Relaxed structures from a DFT study of CH2CHCHCH2 adsorbed on Al-terminated Ni2Al3(10-11)

They can include metastable forms and reference structures, such as a clean host or a free molecule. Learned potentials proposed many of the starting structures, and made any amorphous part.

A slab (Al60C4H6Ni30), relaxed in rev-vdW-DF2 with the first 50 atoms held:
100
Lattice="11.7163 0 0 -5.5533 10.3166 0 0 0 25" pbc="T T F"
Al 5.361 1.13 6
Al 1.908 3.193 6
Al -1.546 5.256 6
Al 6.716 7.32 6
Al 3.262 9.383 6
Al 2.685 0.572 6.107
Al 8.154 1.882 6.054
Al -0.769 2.635 6.107
Al 4.7 3.946 6.054
Al 7.493 4.698 6.107
Al 1.246 6.009 6.054
Al 4.039 6.762 6.107
Al -2.208 8.072 6.054
Al 0.585 8.825 6.107
Al 6.055 10.136 6.054
Ni 9.837 0.777 7.418
Ni 6.383 2.841 7.418
Ni 2.929 4.904 7.418
Ni -0.524 6.967 7.418
Ni -3.978 9.031 7.418
Ni 7.162 0.221 7.528
Ni 3.708 2.284 7.528
Ni 0.254 4.348 7.528
Ni -3.2 6.411 7.528
Ni 5.063 8.474 7.528
Al 2.598 0.427 8.839
Al -0.856 2.49 8.839
Al 7.407 4.553 8.839
Al 3.953 6.617 8.839
Al 0.499 8.68 8.839
Al 5.391 1.179 8.892
Al 8.184 1.932 8.946
Al 1.937 3.243 8.892
Al 4.73 3.995 8.946
Al -1.517 5.306 8.892
Al 1.276 6.059 8.946
Al 6.746 7.369 8.892
Al -2.178 8.122 8.946
Al 3.292 9.433 8.892
Al 6.085 10.185 8.946
Ni 7.074 0.074 10.257
Ni 3.62 2.138 10.257
Ni 0.166 4.201 10.257
Ni -3.287 6.264 10.257
Ni 4.975 8.328 10.257
Ni 0.945 1.582 10.366
Ni 9.207 3.645 10.366
Ni 5.753 5.708 10.366
Ni 2.299 7.771 10.366
Ni -1.155 9.835 10.366
Al 8.093 1.825 11.635
Al 1.226 5.927 11.635
Al -2.24 7.983 11.647
Al 5.992 10.064 11.647
Al 2.623 0.468 11.716
Al 5.422 1.219 11.748
Al -0.854 2.52 11.713
Al 1.957 3.289 11.748
Al 4.646 3.855 11.664
Al 6.789 7.442 11.689
Al 0.524 8.695 11.713
Al 7.44 4.616 11.779
Al -1.466 5.343 11.755
Al 3.992 6.675 11.779
Al 3.3 9.495 11.756
Ni 0.827 1.395 13.202
Ni 6.409 2.919 13.241
Ni 2.987 4.963 13.241
Ni 5.638 5.513 13.21
Ni -3.918 9.13 13.218
Ni -1.263 9.642 13.202
Ni 9.892 0.869 13.255
Ni 9.061 3.461 13.26
Ni -0.468 7.059 13.255
Ni 2.208 7.555 13.261
Al 6.709 7.308 14.315
Al 5.297 1.144 14.427
Al 7.945 1.537 14.375
Al -0.715 2.75 14.447
Al 1.951 3.142 14.427
Al -1.637 5.284 14.436
Al 1.043 5.661 14.375
Al -2.378 7.818 14.435
Al 0.662 8.927 14.447
Al 3.331 9.315 14.437
Al 5.913 9.866 14.435
Al 2.705 0.604 14.49
Al 4.588 3.755 14.564
Al 7.414 4.635 14.7
Al 4.022 6.659 14.701
C 6.934 4.567 16.704
C 4.195 6.192 16.702
C 5.569 4.032 16.847
C 4.379 4.737 16.844
H 5.482 2.956 17.039
H 3.476 4.146 17.037
H 7.028 5.598 17.081
H 5.056 6.767 17.079
H 7.671 3.93 17.215
H 3.284 6.533 17.216

A slab (Al60C4H6Ni30), relaxed in rev-vdW-DF2 with the first 50 atoms held:
100
Lattice="11.7163 0 0 -5.5533 10.3166 0 0 0 25" pbc="T T F"
Al 5.361 1.13 6
Al 1.908 3.193 6
Al -1.546 5.256 6
Al 6.716 7.32 6
Al 3.262 9.383 6
Al 2.685 0.572 6.107
Al 8.154 1.882 6.054
Al -0.769 2.635 6.107
Al 4.7 3.946 6.054
Al 7.493 4.698 6.107
Al 1.246 6.009 6.054
Al 4.039 6.762 6.107
Al -2.208 8.072 6.054
Al 0.585 8.825 6.107
Al 6.055 10.136 6.054
Ni 9.837 0.777 7.418
Ni 6.383 2.841 7.418
Ni 2.929 4.904 7.418
Ni -0.524 6.967 7.418
Ni -3.978 9.031 7.418
Ni 7.162 0.221 7.528
Ni 3.708 2.284 7.528
Ni 0.254 4.348 7.528
Ni -3.2 6.411 7.528
Ni 5.063 8.474 7.528
Al 2.598 0.427 8.839
Al -0.856 2.49 8.839
Al 7.407 4.553 8.839
Al 3.953 6.617 8.839
Al 0.499 8.68 8.839
Al 5.391 1.179 8.892
Al 8.184 1.932 8.946
Al 1.937 3.243 8.892
Al 4.73 3.995 8.946
Al -1.517 5.306 8.892
Al 1.276 6.059 8.946
Al 6.746 7.369 8.892
Al -2.178 8.122 8.946
Al 3.292 9.433 8.892
Al 6.085 10.185 8.946
Ni 7.074 0.074 10.257
Ni 3.62 2.138 10.257
Ni 0.166 4.201 10.257
Ni -3.287 6.264 10.257
Ni 4.975 8.328 10.257
Ni 0.945 1.582 10.366
Ni 9.207 3.645 10.366
Ni 5.753 5.708 10.366
Ni 2.299 7.771 10.366
Ni -1.155 9.835 10.366
Al 8.125 1.798 11.627
Al 4.656 3.862 11.644
Al 1.194 5.93 11.644
Al -2.268 8.006 11.627
Al 6.01 10.06 11.619
Al 5.44 1.22 11.743
Al 7.433 4.573 11.712
Al -1.504 5.368 11.743
Al 3.964 6.635 11.71
Al 0.504 8.712 11.712
Al 2.632 0.486 11.773
Al -0.819 2.548 11.773
Al 1.971 3.3 11.75
Al 6.762 7.402 11.764
Al 3.313 9.463 11.764
Ni 9.862 0.837 13.225
Ni 0.837 1.4 13.217
Ni 6.437 2.931 13.227
Ni 9.113 3.42 13.245
Ni 5.652 5.514 13.204
Ni -0.47 7.057 13.227
Ni 2.176 7.59 13.205
Ni -3.937 9.08 13.224
Ni -1.307 9.644 13.245
Ni 2.982 4.991 13.257
Al 5.868 9.822 14.342
Al 5.259 1.154 14.415
Al 7.931 1.558 14.379
Al 4.537 3.677 14.413
Al -1.477 5.178 14.415
Al 1.087 5.735 14.412
Al -2.387 7.722 14.379
Al 1.896 3.17 14.487
Al 7.567 4.757 14.459
Al 4.073 6.817 14.461
Al 6.704 7.284 14.469
Al 0.602 8.918 14.459
Al 3.237 9.355 14.469
Al 2.58 0.461 14.677
Al -0.814 2.492 14.677
C 2.285 0.731 16.685
C -0.426 2.362 16.684
C 2.116 2.183 16.904
C 0.936 2.893 16.902
H 1.391 0.152 16.971
H -0.518 1.301 16.972
H 3.022 2.748 17.143
H 1.01 3.959 17.141
H 3.155 0.34 17.235
H -1.178 2.947 17.235

A slab (Al60C4H6Ni30), relaxed in rev-vdW-DF2 with the first 50 atoms held:
100
Lattice="11.7163 0 0 -5.5533 10.3166 0 0 0 25" pbc="T T F"
Al 5.361 1.13 6
Al 1.908 3.193 6
Al -1.546 5.256 6
Al 6.716 7.32 6
Al 3.262 9.383 6
Al 2.685 0.572 6.107
Al 8.154 1.882 6.054
Al -0.769 2.635 6.107
Al 4.7 3.946 6.054
Al 7.493 4.698 6.107
Al 1.246 6.009 6.054
Al 4.039 6.762 6.107
Al -2.208 8.072 6.054
Al 0.585 8.825 6.107
Al 6.055 10.136 6.054
Ni 9.837 0.777 7.418
Ni 6.383 2.841 7.418
Ni 2.929 4.904 7.418
Ni -0.524 6.967 7.418
Ni -3.978 9.031 7.418
Ni 7.162 0.221 7.528
Ni 3.708 2.284 7.528
Ni 0.254 4.348 7.528
Ni -3.2 6.411 7.528
Ni 5.063 8.474 7.528
Al 2.598 0.427 8.839
Al -0.856 2.49 8.839
Al 7.407 4.553 8.839
Al 3.953 6.617 8.839
Al 0.499 8.68 8.839
Al 5.391 1.179 8.892
Al 8.184 1.932 8.946
Al 1.937 3.243 8.892
Al 4.73 3.995 8.946
Al -1.517 5.306 8.892
Al 1.276 6.059 8.946
Al 6.746 7.369 8.892
Al -2.178 8.122 8.946
Al 3.292 9.433 8.892
Al 6.085 10.185 8.946
Ni 7.074 0.074 10.257
Ni 3.62 2.138 10.257
Ni 0.166 4.201 10.257
Ni -3.287 6.264 10.257
Ni 4.975 8.328 10.257
Ni 0.945 1.582 10.366
Ni 9.207 3.645 10.366
Ni 5.753 5.708 10.366
Ni 2.299 7.771 10.366
Ni -1.155 9.835 10.366
Al 8.134 1.8 11.628
Al 4.659 3.856 11.649
Al 1.188 5.935 11.646
Al -2.269 8.019 11.628
Al 1.969 3.305 11.712
Al 7.423 4.569 11.706
Al 3.975 6.658 11.727
Al 6.779 7.408 11.744
Al 0.503 8.703 11.71
Al 5.998 10.035 11.684
Al 2.637 0.493 11.786
Al 5.443 1.216 11.757
Al -0.828 2.534 11.757
Al -1.505 5.369 11.754
Al 3.31 9.476 11.76
Ni 0.832 1.402 13.191
Ni 9.09 3.447 13.224
Ni 2.978 4.981 13.231
Ni 5.637 5.522 13.197
Ni 2.186 7.575 13.211
Ni -3.96 9.119 13.223
Ni -1.281 9.644 13.243
Ni 9.916 0.829 13.268
Ni 6.442 2.933 13.257
Ni -0.469 7.062 13.259
Al 7.942 1.498 14.344
Al 5.27 1.158 14.439
Al 1.919 3.135 14.354
Al 4.543 3.697 14.443
Al 7.555 4.826 14.439
Al -1.514 5.215 14.434
Al 1.083 5.706 14.427
Al 6.602 7.379 14.415
Al -2.436 7.734 14.352
Al 0.672 8.957 14.436
Al 3.379 9.297 14.442
Al 4.033 6.741 14.52
Al -0.825 2.598 14.631
Al 2.644 0.452 14.734
Al 6.016 10.033 14.667
C 2.041 0.022 16.641
C 0.533 0.259 16.676
C 0.143 1.617 16.829
C -1.133 2.206 16.779
H -3.276 9.279 16.837
H 9.703 1.563 16.884
H 0.977 2.337 16.875
H -1.241 3.215 17.187
H 6.059 9.852 17.211
H 2.562 0.617 17.411
